DFT results

When Cd2 Hg2 Se5 Zn1 (Imm2, No. 44) is calculated with Stillinger-Weber (force field), the incompressibility is 55 GPa.
When Cd4 S3 Te1 (Cm, No. 8) is calculated with DFT (PBEsol), the average volume per atom is 26.7 Å³/atom.
We ran LAK on C1 Si1 Sn1 Ta1 (Pmm2, No. 25) and found that its DOS within ~0.2 eV of EF is 0.525 states/eV per atom.
We ran DFT (PBE) on Au1 Bi4 Cu1 Sn4 (C2, No. 5) (ε_biax = +1.6% in the (001) plane) and found that its maximum distance from Sn to its first-shell neighbors is 3.424 Å and its εzz (z normal to the (001) plane) is -1.440 %.
When Ni1 Pd1 (Pm-3m, No. 221) is calculated with DFT-LDA, the net magnetic moment μ is 0.00 Bohr magnetons per atom.
When hexagonal lanthana (+3% biaxial strain parallel to (0001), zero out-of-plane strain) is calculated with PBE+D3(BJ), the lowest optical phonon frequency at Γ (imaginary shown as negative) is 97.17 cm-1.
We ran DFT (PBEsol) on PZT 50/50 (Pb2ZrTiO6) (Pmm2, No. 25) (ε_biax = +1% in the (010) plane) and found that its average volume per atom is 13.8 Å³/atom.
When CLLC (Cs2LiLaCl6) (P4/mmm, No. 123) (ε_biax = -1% in the (001) plane) is calculated with PET-MAD-S 1.6 (machine-learned potential), the average volume per atom is 31.0 Å³/atom.
We ran WC on Rb2Co3S4 (Fmmm) and found that its highest spin magnetic moment among all atomic sites is 0.909 μB.
We ran DFT (PBEsol) on Cd1 Mg4 O6 Zn1 (P2/m, No. 10) (P = 8 GPa) (remark: without LO-TO splitting) and found that its highest optical phonon frequency at Γ is 642 cm-1.
When Li1 O2 Ti1 (R-3m, No. 166) is calculated with PW91, the DOS within ~0.2 eV of EF is 0.530 states/eV per atom and the average electron speed at the Fermi level is 2.881 10⁵ m/s.
When Nb1 O6 Sr2 Zr1 (P4/m, No. 83) is calculated with DFT (PBEsol), the DOS within ~0.2 eV of EF is 0.252 states/eV per atom.